{"formula": "CH2C* → CH2* + C* on Ru(10-15)", "xc": "rev-vdW-DF2", "remark": "this method missed its lab check", "activation barrier relative to the adsorbed reactant [eV]": 1.29}
{"formula": "the reaction RuO(OH)* → RuO2* + H* on Al-terminated RuAl(100)", "xc": "RPBE//rev-vdW-DF2", "activation barrier relative to the adsorbed reactant [eV]": 1.11}